Computed values

When the (210) face of Na12Nb4O15(O2) (space group #1) is calculated with r2SCAN (remark: may be polar), the surface energy per unit area is 0.94 J m-2.
We ran r2SCAN+rVV10 on a (100)-oriented aluminium antimonide surface (space group #216) and found that its surface energy per unit area is 0.99 J m-2.
When a (101)-oriented BeCoRhO4 surface (space group #91) (spin-paired calculation) is calculated with r2SCAN, the surface energy per unit area is 1.83 J m-2.
When a (111)-oriented NaSr2BiTe surface (space group #129) is calculated with r2SCAN+rVV10, the surface energy per unit area is 0.50 J m-2.
We ran r2SCAN on the (20-1) surface of Ir2Ge5 (space group C2/c) and found that its surface energy per unit area is 0.96 J m-2.
We ran r2SCAN+rVV10 on a (101)-oriented Cs2(N3)I surface (space group #127) and found that its surface energy per unit area is 0.29 J m-2.
When the (110) surface of CsAlO(TeO3) (space group Pna21) is calculated with r2SCAN, the surface energy per unit area is 0.47 J m-2.
When the (10-13) surface of WMoSe2S2 (space group P-6m2) is calculated with r2SCAN+rVV10 (remark: may be polar), the surface energy per unit area is 1.22 J m-2.
When a (0001)-oriented Mo2SeS3 surface (space group #156) is calculated with r2SCAN+rVV10, the surface energy per unit area is 0.20 J m-2.
We ran r2SCAN+U on a (110)-oriented ZnNiSi2O6 surface (space group #15) and found that its surface energy per unit area is 0.95 J m-2.
When a (10-13)-oriented ScNi4Si surface (space group #194) (spin-paired calculation) is calculated with r2SCAN, the surface energy per unit area is 2.04 J m-2.
We ran r2SCAN on a (001)-oriented Cs4Zn3F10 surface (space group #64) and found that its surface energy per unit area is 0.35 J m-2.